Computed values

compound  space group  case  functional  lowest phonon frequency ω<sub>min</sub> across Γ (acoustic modes excluded) and the cell-doubling q-points from r2SCAN [1/cm]
BiNaTe<sub>2</sub>  R-3m  element: Na  r2SCAN meta-GGA  26